Simulation summary

Compound & System & Theory & Lowest Wiberg bond order from Bi to the ligand's sulfuryl O & Highest Wiberg bond order from Bi to the ligand's sulfuryl O & Lowest Bi–OH2 Wiberg bond index & Largest Bi–water Wiberg bond order \\
\hline
[Bi(SO4)2(H2O)6]⁻ in aqueous solution & distorted dodecahedral, singlet, ligand bound by 2 sulfuryl O; ligand, in any protonation state: sulfate & ωB97M-V/SMD//B3LYP-D4 with no outer waters & 0.27 & 0.28 & 0.17 & 0.33 \\